| crystal | system | functional | remark | overall mean magnitude of the ¹¹⁵In NMR quadrupolar coupling C_Q [MHz] | magnitude of the ¹¹⁵In quadrupole coupling constant C_Q averaged over the 13 atoms with 5 O nearest neighbors [MHz] | magnitude of the ¹¹⁵In quadrupole coupling constant C_Q averaged over the 23 atoms with 6 O nearest neighbors [MHz] |
|---|---|---|---|---|---|---|
| amorphous In-Ga-Zn oxide (In:Ga:Zn = 3:2:1) | 36 In atoms, defect-free, quenched sample 3 | r2SCAN with semicore states | such values missed their lab check, which had only other elements; a learned potential made the glass | 208 | 222 | 201 |